First-principles data

formula & space group & case & method & result \\
\hline
FrLi$_{3}$S$_{2}$ & No. 164 & (10$\bar{1}$0) plane strained biaxially by +1% & GGA-PBEsol & lowest optical phonon at the zone centre (negative if imaginary) -71.43 cm⁻¹; mean electronic relative permittivity 3.053; long-wavelength refractive index (mean over directions) 1.747 \\
Ca2HfZrSbP3 & Pm & at 1 GPa & PET-MAD-S 1.6 (machine-learned potential) & lowest optical phonon at the zone centre (negative if imaginary) 70.38 cm⁻¹ \\